WCo4Ti5 (P4/mmm) / r²SCAN / unit cell dimension a 3.031 Å
tetrafluorosilane (SiF4) (I-43m) / vdW-DF3-opt2 / Voigt-Reuss-Hill Poisson ratio ν_VRH 0.291